Calculated properties

[MACE-MPA-0 (machine-learned potential)] Ti2HfCN2 [P-3m1, No. 164], O-on-N substitution (site 3 of 3), 1-in-16 replacement: energy of substitution = -1.8 eV
[GGA-PBEsol] Zr4AuSnC2 [P-6m2, No. 187], Zn-on-Au substitution, 1-in-4 replacement (remark: doubtful): energy of substitution = 0.6 eV
[GGA-PBEsol] BeSnPAs [Cc, No. 9], Al-on-Be substitution, 1-in-8 replacement: energy of substitution = 0.4 eV
[r²SCAN] PdSe2 [Pa-3], Be substituting for Pd, 1 in 16: energy of substitution = 0.3 eV